Computed values

According to PBE0-D3(BJ)//ωB97X-D3(BJ), gaseous Ni(dmae)2 (name: bis(2-dimethylaminoethoxo)nickel) has a ΔE(singlet → triplet) excluding zero-point energy of 0.05 eV. According to BEEF-vdW on rev-vdW-DF2 geometries, an ordered monolayer of the alcohol C12H26O (R-OH → RO* + ½ H2, R = dodecyl) on bare Rh(111) (4.02 molecules per nm², 1 per cell) (remark: not checked against measurements) has an energy change per molecule on reaction of the gas with the uncoated surface (negative if energy is released) of -0.71 eV and a work function Φ of the uncoated substrate of 5.36 eV. At the HSE06 on r²SCAN geometries level, an O atom (bonded to 2 Ga and 1 Zn at 1.83 to 1.95 Å) in non-crystalline Ga-Zn oxide of metal composition Ga:Zn = 1:2 (non-defective cell, melt-quench realization 7) (remark: such values missed their lab check; a learned potential made the glass) shows a ¹⁷O quadrupolar coupling constant C_Q of 4.35 MHz. According to r2SCAN, an O atom (bonded to 3 In and 1 Zn; 2.70 Å from the defect) at an O vacancy holding two H (charge 0; as two H on metals; the missing O was bonded to 4 In; nearest metals In at 1.7 Å, In at 2.4 Å, In at 2.4 Å, In at 2.8 Å and Zn at 3.7 Å) in non-crystalline In-Zn oxide of metal composition In:Zn = 2:1 (remark: not checked against measurements; a learned potential made the glass; includes a lasting rearrangement of the glass; with the core hole its sign may differ) has an O 1s binding energy shift without final-state effects, relative to the O average in the defect-free film of 0.19 eV and an O 1s binding energy shift in the initial-state approximation, relative to the same atom without the defect of 0.43 eV. According to r2SCAN, a Ga atom (bonded to 4 O at 1.79 to 1.98 Å) in non-crystalline Ga-Zn oxide of metal composition Ga:Zn = 1:1 (non-defective cell, melt-quench realization 5) (remark: such values missed their lab check; a learned potential made the glass) has a C_Q (e²qQ/h) of ⁷¹Ga of -25.6 MHz and an EFG asymmetry parameter η of 0.80. At the r2SCAN level, a Ga atom (bonded to 4 O; 3.43 Å from the defect) at an O vacancy (charge +2; the missing O was bonded to 4 In; nearest metals In at 2.3 Å, In at 2.4 Å, In at 2.4 Å, Zn at 2.8 Å and In at 3.3 Å) in amorphous 1:1:2 indium-gallium-zinc oxide (remark: such values missed their lab check; a learned potential made the glass; includes a lasting rearrangement of the glass; the sign means little, as η is near 1) shows a C_Q (e²qQ/h) of ⁷¹Ga of -21.6 MHz and an EFG asymmetry parameter η of 0.94. At the harmonic transition-state theory on rev-vdW-DF2 level, the formation of SiCl* and I* from adsorbed SiClI on (010)-oriented ScSi with Sc/Si surface termination (Miller indices for c < a < b) (remark: this method missed its lab check on barriers; a bond is so stretched that an adsorbate may be little more than its pieces) shows a log10(k_rev/s⁻¹) at 300 °C, per site at unit coverages of -2.3. According to r²SCAN+rVV10, a C atom (bonded to 2 H, C and S) of intact adsorbed EtSH on amorphous Ta2O5 with 4.7 OH per nm² (coverage 0.79 per nm²) (remark: one small patch, and a learned potential made the glass; the surface is metastable, as it has a lower form) has a bonded C–H distance of 1.09 Å, a bonded C–C distance of 1.52 Å, a bonded C–S distance of 1.83 Å and a z − z(top heavy atom of the adsorbate-free surface) of -0.5 Å. At the r²SCAN on HSE06 geometries level, the Si–Ti complex (Si_Hf–Ti_Hf) in monoclinic hafnium dioxide (charge +1, spin 1/2, about C1 symmetry, nucleus: O with 3 Hf at 2.07 to 2.18 Å and 1 O at 2.16 Å, 2.16 Å from the atom with the most spin) (remark: a lower, rearranged state exists; in a test radical the isotropic part was over 25% off the all-electron value) shows a ¹⁷O isotropic hyperfine coupling constant of -94.0 MHz and an anisotropic part b of the ¹⁷O hyperfine interaction (A∥ = a_iso + 2b) of -75.0 MHz. At the HSE06 level, the Mg–Ti complex (Mg_Zr–Ti_Zr) in monoclinic zirconium oxide (charge -1, spin 1/2, about C1 symmetry, nucleus: O with 3 Zr at 2.03 to 2.18 Å, 2.93 Å from the atom with the most spin) (remark: this charge is never the stable one) shows a ¹⁷O A-tensor eigenvalue of smallest magnitude of 0.28 MHz, an intermediate-magnitude principal value of the ¹⁷O hyperfine tensor of 0.61 MHz, a principal component of A(¹⁷O) with the largest absolute value of -11.7 MHz and a core spin-polarisation contribution to A_iso(¹⁷O) of 3.30 MHz. At the r²SCAN ΔSCF level, an In atom (with a share of the trapped electrons; neighbours O at 2.10, 2.13 and 2.16 Å; nearest metal Ga at 2.65 Å; 1.34 Å from the defect) at an O vacancy (charge 0; the missing O was bonded to 1 In and 2 Ga; nearest metals In at 1.3 Å, Ga at 1.8 Å, Ga at 2.4 Å, In at 3.3 Å and Zn at 3.5 Å) in amorphous In-Ga-Zn oxide (In:Ga:Zn = 2:3:1) (remark: not checked against measurements; a learned potential made the glass) shows an In 3d core-level shift (CLS) from the mean In binding energy in the pristine film of -0.05 eV. At the HSE06-D3(BJ)//r²SCAN+rVV10 level, the reaction Zr(C2H5)3* + F* + C2H6(g) → Zr(C2H5)4* + HF(g) at a top Zr atom (originally bonded to 6 F) on glassy ZrF4 (lateral cell area of 1.39 nm²) (remark: not checked against measurements; one site of one small amorphous model) shows a reaction energy of ligand uptake of 2.92 eV. At the rev-vdW-DF2 level, the band of the Si-H stretch of SiH bonded to two Ge and Si (one mode per cell) at the reacting site after the step SiH2* → SiH* + H* (bridging neighbouring atoms of two dimers in one row (Ge and Ge)) on otherwise clean Si(001)-2×1, with its top layer of Ge (lateral cell size 2.4 nm²) (remark: not checked against measurements; the product may have lower forms) shows an infrared band strength per cell for out-of-plane polarisation of 1.2 km/mol. According to HSE06, substitutional Tc on the Si site (Tc_Si) in 4H-carborundum (4H polytype, charge +1, spin 1, on the quasi-cubic site of Si, about C3v symmetry, nucleus: Tc with 4 C at 1.97 to 1.99 Å, part of the defect and with the most spin) (remark: transition-metal guests' couplings missed their lab check; the orbital term is left out, and may be large) has a ⁹⁹Tc Fermi contact coupling of -223 MHz and a technetium-99 anisotropic hyperfine coupling b (A∥ = a + 2b) of 9.47 MHz. According to ωB97M-V/SMD//B3LYP-D4, the aqueous cleavage of the Si-Si bond of Si(OH)3-SiH2PH2 (a cluster model of phosphorus-doped silicon) by OH⁻ (3 further explicit waters, etchant at 1 mol/L, associative path) (remark: this method missed its lab check) has a Gibbs free energy barrier at 25 °C (largest rise from the reactants or any preceding minimum) of 52.2 kJ/mol, a base-10 logarithm of the per-bond Eyring rate in s⁻¹ at 25 °C and an etchant concentration of 1 mol L⁻¹ of 3.7 and a log10 of the dilute-limit bimolecular TST rate constant per bond in M⁻¹ s⁻¹ at 25 °C of 6.7. According to r2SCAN, an O atom (bonded to 1 In and 3 Zn; 3.27 Å from the defect) at an O vacancy holding two H (charge +2; as one H on metal and a hydroxyl; the missing O was bonded to 2 In, 1 Ga and 1 Zn; nearest metals Zn at 2.0 Å, In at 2.2 Å, In at 2.3 Å, Ga at 2.5 Å and In at 3.4 Å) in amorphous 1:2:1 indium-gallium-zinc oxide (remark: such values missed their lab check; a learned potential made the glass) has a ¹⁷O quadrupolar coupling constant C_Q of -2.37 MHz and an EFG asymmetry parameter η of 0.85. At the RPBE on rescaled rev-vdW-DF2 geometries level, atomic F on the Nb(110) surface (1.6 F atoms/nm², most stable site) (remark: the same calculation in rev-vdW-DF2 missed its lab check on pure metals) shows an energy of HF(g) → adsorbed F + ½ H2(g), negative if exothermic of -1.71 eV. According to LAK on r²SCAN geometries, Zn2SnO4 (P4122) with Si on 25% of the Sn sites (3.1×10²¹ cm⁻³) (periodic array of neutral dopants, at the undoped r2SCAN lattice, no spin-orbit coupling) (remark: not checked against measurements) has a number of free carriers each dopant contributes to the host bands of 0.00. At the HSE06 level, Rh on Mg's site in MgO [Fm-3m] (charge -1, spin 1, about Oh symmetry, nucleus: Mg with 6 O at 1.97 to 2.12 Å, 4.25 Å from the atom with the most spin, mean of 6 alike) (remark: the isotropic part lacks core polarization) shows a smallest-magnitude principal value of the ²⁵Mg hyperfine tensor of -1.88 MHz, a principal value of A(²⁵Mg) with the second-largest magnitude of -1.88 MHz and a magnesium-25 hyperfine interaction along the principal axis of strongest coupling of -2.46 MHz. According to rev-vdW-DF2//r²SCAN+rVV10, the reaction O-Y(C5H5)2* + H2O → O-Y(C5H5)(OH)* + CpH (co-reactant's ligand exchange; following O-H* + YCp3 → O-Y(C5H5)2* + CpH; the grafted Y is bonded to one O and one OH of the surface) on α-cristobalite SiO2(101) with 4.9 single silanols per nm² (1.63 nm² cell) (remark: not checked against measurements; includes a rearrangement of the surface) has a reactant adsorption energy (negative if bound) of -0.93 eV. According to RPBE ΔSCF on r²SCAN+rVV10 geometries, a surface Ta atom (bonded to H and 10 Ta; level with the adsorbate-free surface's top heavy atom; one of 2 alike) beside the adsorbed product of the step NH3 → NH2* + H* (NH3 dissociates at a bond to H) on clean Ta(110) (adsorbed at a surface density of 0.81 × 10¹⁴ per cm²) (remark: the product may have lower forms) has a Ta 4f7/2 binding energy (referenced to the Fermi level, calibrated to one measured line) of 21.92 eV and a Ta 4f7/2 CLS relative to the substrate component of 0.35 eV. At the HSE06-D3(BJ)//r²SCAN+rVV10 level, the etch step (*Ge)3GeBr + Cl2(g) → (*Ge)2GeBrCl + *GeCl (Cl2 breaking the Ge-Ge back bond) on Ge(111) with one Br bonded to every outermost Ge atom (lateral cell area of 1.25 nm²) (remark: not checked against measurements; other bonds change too) shows a ΔE from the separated reactants to the product of 0.15 eV. At the DD-PBE0 on r²SCAN geometries level, an additional Bi atom in porous low-k organosilicate (SiCOH) containing two CH3 groups for every three Si (total charge 0, sample mean over the set of cells) (remark: not checked against measurements; the glass is a bond-switching model) shows a diffusion barrier for 10 Å of travel starting at the global-minimum site of 0.15 eV. According to ωB97X-D3(BJ), an intermediate of the gas-phase ligand exchange Co(Me-amd)2 + Zn(C2H5)2 → Co(Me-amd)(C2H5) + Zn(Me-amd)(C2H5) (quartet, with both the old and the new bonds; Me-amd: N,N'-dimethylacetamidinate) has a r_Co–N (bond cleaved in the reaction) of 1.95 Å, a Mayer bond order of the reaction's scissile Co–N bond of 0.63, a r_Zn–C (bond cleaved in the reaction) of 2.29 Å, a Mayer bond order of the reaction's scissile Zn–C bond of 0.40, a Co-C internuclear distance for the bond formed in going from reactants to products of 2.12 Å and a MBO of the Co–C bond that forms in the reaction of 0.62. At the RPBE on r²SCAN geometries level, Ta-site K in amorphous Ta39Al14N47 (averaged over the different sites) (remark: not checked against measurements; a learned potential made the glass; other atoms move most in some hops; some hops don't start from their lowest state; sites were chosen for an easy hop of the host's atom) shows an Em (hop into adjacent Ta vacancy) of 0.51 eV. At the binary-encounter-Bethe (BEB) theory on Hartree-Fock orbitals with an ωB97M-V threshold level, gaseous W(CO)4(NCMe) (name: (acetonitrile)tetracarbonyltungsten) (remark: not checked against measurements) shows a peak value of the total electron ionisation cross-section Q_ion of 20.9 Å² and an incident electron energy at maximum ionization cross section of 86 eV. According to binary-encounter-Bethe (BEB) theory on Hartree-Fock orbitals with an ωB97M-V threshold, gaseous SiF(NH2) (name: amidofluorosilicon) (remark: this method missed its lab check) has a peak value of the total electron ionisation cross-section Q_ion of 6.28 Å². At the r2SCAN level, ZnTe (F-43m) with In on 6.25% of the Zn sites (1.1×10²¹ cm⁻³) (periodic array of neutral dopants, at the undoped r2SCAN+rVV10 lattice, no spin-orbit coupling) (remark: not checked against measurements; its carriers are neither clearly free nor bound; the conduction band edge is ill-defined) shows a majority-spin energy shift due to doping of the lowest-lying state of the split conduction band bottom of -0.423 eV, a spectral weight (lowest level of the split CB edge, majority spin) of 47 %, a 2nd-lowest majority-spin CBM sublevel shift (doped minus undoped) of 0.147 eV and a majority-spin spectral weight of the second-lowest level of the split bottom of the conduction band of 51 %. At the CCSD(T)//ωB97X-D3(BJ) level, the reaction of W(CH3)5F with HF to form W(CH3)4F2 and CH4 in the gas phase (remark: the same calculation in ωB97M-V missed its lab check on transition metals' reaction enthalpies) shows a molar reaction enthalpy ΔrH at T = 298 K of -146.9 kJ/mol. At the ωB97M-V/SMD//B3LYP-D4 with no outer waters level, aqueous [Ir(C3H4N2)(OH)(H2O)4]²⁺ (octahedral, singlet, ligand bound by 1 ring N, protonated at ring N; ligand, in any protonation state: imidazole) shows an orbital energy of the HOMO of -9.150 eV, an E_LUMO (possibly a diffuse state) of 0.392 eV, an implicit solvation energy of -881.7 kJ/mol and a magnitude of the dipole moment with the center of mass as origin of 8.12 D. According to HSE06, the C–vacancy complex (C_B–V_B) in hexagonal boron nitride (at the measured lattice, charge 0, spin 1, about Cs symmetry, nucleus: N with 2 B at 1.39 to 1.41 Å, 2.73 Å from the atom with the most spin) (remark: not fully relaxed) has a p contribution to the site's PAW-sphere spin magnetisation of 0.519 electrons. At the rev-vdW-DF2 level, the Al(CH3)2Cl* → Al(CH3)Cl* + CH3* step on Al-terminated Al3Ti(110) already holding 3.6 N(CH3)2* per nm² (simulation cell of 1.4 nm² in the surface plane) (remark: this method missed its lab check on clean surfaces' barriers; the layer rearranges into a higher form than its reference, and a lower one may exist; no saddle, as the path falls straight to the products) shows an Ea,app along the proposed path (gas-phase reactant as reference) of -0.33 eV.